optB88-vdW//r2SCAN+rVV10 gives the reaction [C4H7O]* + MoCl5 → Cl* + [C4H7O]MoCl4* at a full inhibitor layer of butanal (bound by butanal → C4H7O* + ½ H2; 5.6 per nm²) on bare TiN(100) surface (A = 1.78 nm² per cell) (remark: not checked against measurements; other bonds change too) a reaction energy (from the separated reactants to the adsorbed products) of -2.36 eV. rev-vdW-DF2//r2SCAN+rVV10 predicts that the reaction Ge2H5* → GeH2* + GeH3* (decomposition of an adsorbed fragment; the group's GeH3 moves to a surface Si atom that is bonded to its site, and its Ge atom bonds to a surface Si atom that is bonded to its site) at neighbouring atoms of two dimers in one row (Si-Ge2H5 and Si-H) on otherwise clean silicon (001)-(2×1) surface (A = 2.36 nm² per surface cell) (remark: not checked against measurements) has a reaction energy (to the product, at the best site found) of -0.99 eV. RPBE//rev-vdW-DF2 gives the step in which adsorbed RuHOF3 and adsorbed H react to give adsorbed RuOF3 and adsorbed H2 on Ru(0001) (remark: this method puts whole depositions too far uphill) a reaction energy (each species adsorbed separately) of 0.13 eV. optB88-vdW//r2SCAN+rVV10 gives the reaction O-H* + Hf(MeCp)2Me(OMe) → O-Hf(MeCp)2Me* + MeOH (Hf(MeCp)2Me(OMe) = methoxo(methyl)bis(methylcyclopentadienyl)hafnium) at a full inhibitor layer of bis(dimethylamino)dimethylsilane (bound by SiMe2(NMe2)2 + H* → SiC4H12N* + C2H7N; 1.7 per nm²) on amorphous HfO2 with 6.7 OH/nm² (A = 1.19 nm² per cell) (remark: not checked against measurements; a product has no bond to the surface, and might desorb; a surface atom is drawn up, over an unknown barrier; one patch of a glass that a learned potential made) a reaction energy (from the separated reactants to the adsorbed products) of 0.26 eV and a reaction energy (from the separated reactants to the separated products) of 1.29 eV. rev-vdW-DF2 predicts that the step in which adsorbed CH3NC and adsorbed O react to give adsorbed CH2NC and adsorbed OH on Ni(111) (remark: not checked against measurements) has a reaction energy (each species adsorbed separately) of 0.62 eV. rev-vdW-DF2 gives Al(CH3)F* → Al(CH3)* + F* on the Al-terminated RuAl(100) surface (remark: this method puts whole depositions too far uphill) a reaction energy (each species adsorbed separately) of 0.66 eV. optB88-vdW//rev-vdW-DF2 predicts that the elementary step MoONCl3* → MoONCl2* + Cl* on β-Mo2N(001) (Mo/N termination) (remark: this method puts whole depositions too far uphill) has a reaction energy (each species adsorbed separately) of -1.43 eV. PBE0-D3(BJ) on r2SCAN+rVV10 geometries gives the reaction Si-O + NH3 → Si-NH2 + H-O of one molecule with one Si-O bond in SiO2 (amorphous, Si:OH = 6:1, model formula Si36O75H6) (a single typical 1.62 Å bond between the attacked Si (bound to 4 O) and the leaving O (bound to 2 Si, bond angle 137°)) (remark: the same calculation in r2SCAN+rVV10 missed its lab check on reaction energies; the glass is a bond-switching model) a reaction energy (from the free gas and the empty glass, negative if favourable) of 0.64 eV. r2SCAN+rVV10 predicts that the reaction O-Hf(C5H5)(NMe2)2* + H → O-Hf(C5H5)(NMe2)* + HNMe2 (ligand's removal by a hydrogen atom; following O-H* + HfCp(NMe2)3 → O-Hf(C5H5)(NMe2)2* + HNMe2; the grafted Hf is bonded to one O of the surface) on alpha-cristobalite SiO2 (101) surface, single silanol coverage 4.9 /nm² (A = 1.63 nm² per surface cell) (remark: not checked against measurements) has a reaction energy (from the separated reactants to the separated products, at the best site found) of -0.23 eV. RPBE//r2SCAN+rVV10 predicts that the etch step HF(g) → F (on 1 Ga) + H (on 1 N) (HF splitting its H-F bond, starting over Ga and N) on bare GaN(10-10) (0.99 nm² cell) (remark: not checked against measurements) has a reaction energy (from the separated reactants to the product) of -2.25 eV. RPBE//r2SCAN+rVV10 gives the reaction iPrOH → C3H7O* + H* (by C-H scission; iPrOH = isopropanol) on bare Cu(111) (0.88 nm² cell) (remark: not checked against measurements) a reaction energy (from the separated reactants to the adsorbed products, with the surface annealed) of 1.62 eV. optB88-vdW//rev-vdW-DF2 gives the reaction Ta((CH3)3CN)(N(CH3)2)(NH3)* → Ta((CH3)3CN)(N(CH3)2)* + NH3* on N-terminated ε-TaN(10-11) (remark: this method puts whole depositions too far uphill) a reaction energy (each species adsorbed separately) of -0.46 eV. r2SCAN+rVV10//rev-vdW-DF2 predicts that the reaction Si2H6* → SiH3SiH2* + H* on Mo(110) precovered with 8.0 O per nm² (1.12 nm² cell) (remark: not checked against measurements; the layer rearranges into a higher form than its reference, and a lower one may exist; an adsorbate has partly split; an adsorbed state may be short-lived; it may split as it lands) has a reaction energy (each species adsorbed separately) of -0.33 eV. PBE0-D3(BJ) on r2SCAN+rVV10 geometries gives the reaction Si-O + HF → Si-F + H-O of one molecule with one Si-O bond in organosilicate glass (SiCOH) with CH3/Si = 2/3 (Si27C18O45H54 model) (a single 1.64 Å bond, picked for its low TS energy, between the attacked Si (bound to 3 O, 1 C) and the leaving O (bound to 2 Si, bond angle 127°)) (remark: the same calculation in r2SCAN+rVV10 missed its lab check on reaction energies; the glass is a bond-switching model) a reaction energy (from the free gas and the empty glass, negative if favourable) of -0.50 eV. rev-vdW-DF2 gives the reaction CH2C(O)CHC(CH2)O* → CH2C(O)CHC(CH)O* + H* on Rh(111) precovered with 6.0 O per nm² (1.01 nm² cell) (remark: not checked against measurements) a reaction energy (each species adsorbed separately) of 0.98 eV. r2SCAN+rVV10//rev-vdW-DF2 predicts that the reaction cyclo[CH2CH2CH2CH2CH2]* → cyclo[CH2CH2CH2CH2CH]* + H* on Si-terminated C49-TiSi2(021) (axes a < c < b) (remark: not checked against measurements) has a reaction energy (each species adsorbed separately) of -0.66 eV.